Task: estimate the HSE06 result for a substitutional F impurity at the N site (F_{N}) in wurtzite GaN (charge +1, spin 1/2, about Cs symmetry, nucleus: N with 4 Ga at 1.94 to 1.95 Å, 1.95 Å from the atom with the most spin, mean of 2 alike) (remark: this charge is never the stable one).
Answer: spin-up minus spin-down p occupation in the atom's PAW sphere 0.034 electrons

Q: What does HSE06 give for a substitutional Si impurity at the Hf site (Si_{Hf}) in HfO₂ (space group Pca2₁, no. 29) (charge -1, spin 1/2, about C1 symmetry, nucleus: O with 3 Hf at 2.06 to 2.12 Å, 2.79 Å from the atom with the most spin) (remark: the electron may be partly the host's own)?
A: The spin-up minus spin-down p occupation in the atom's PAW sphere is 0.015 electrons.

Q: What does HSE06 give for the Ge–vacancy complex (Ge_{Al}–V_{O}) in α-Al₂O₃ (charge 0, spin 1/2, about C1 symmetry, nucleus: O with 3 Al at 1.82 to 1.93 Å and 1 Ge at 2.05 Å, 2.05 Å from the atom with the most spin)?
A: The spin-up minus spin-down p occupation in the atom's PAW sphere is 0.056 electrons.

Q: What does HSE06 give for the As–H complex (As_{Si}–Hᵢ) in quartz (SiO₂) (space group P3₂21, no. 154) (charge +1, spin 1/2, about C1 symmetry, nucleus: O with 2 Si at 1.60 to 1.61 Å, 4.13 Å from the atom with the most spin) (remark: this charge is never the stable one)?
A: The spin-up minus spin-down p occupation in the atom's PAW sphere is 0.011 electrons.

Q: What does HSE06 give for a substitutional Mn impurity at the Si site (Mn_{Si}) in beta-Si₃N₄ (space group P6₃/m, no. 176) (charge +1, spin 1, about Cs symmetry, nucleus: N with 1 Mn at 1.74 Å and 2 Si at 1.78 Å, 1.74 Å from the atom with the most spin)?
A: The spin-up minus spin-down p occupation in the atom's PAW sphere is -0.099 electrons.

Task: estimate the HSE06 result for a substitutional Mg impurity at the Ga site (Mg_{Ga}) in beta-Ga₂O₃ (charge +1, spin 1, on the Ga site with 6 O at a mean 2.00 Å, about C1 symmetry, nucleus: O with 2 Ga at 1.90 Å and 1 Mg at 2.07 Å, 3.0 Å from the atom with the most spin).
Answer: spin-up minus spin-down p occupation in the atom's PAW sphere 0.479 electrons

Task: estimate the HSE06 result for the N–N complex (N_{O}–N_{O}) in ZnGaInO₄ (space group P2/m, no. 10) (Ga and Zn ordered in rows, charge +3, spin 1/2, on the O site with 2 Ga and 2 Zn at a mean 1.99 Å and the O site with 1 Ga and 3 In at a mean 2.15 Å, about Cs symmetry, nucleus: O with 2 Ga at 1.83 to 1.89 Å and 2 Zn at 2.12 to 2.13 Å, 4.02 Å from the atom with the most spin).
Answer: spin-up minus spin-down p occupation in the atom's PAW sphere 0.013 electrons